## CoPtSi4 (R-3m)
DFT (r2SCAN) results
Co-site V<sub>zz</sub>: -1.61 ×10²¹ V/m²
(V<sub>xx</sub> − V<sub>yy</sub>)/V<sub>zz</sub> at the Co site: 0.00
magnitude of C<sub>Q</sub>(Co): 16.3 MHz
highest-frequency Co NQR line: 3.50 MHz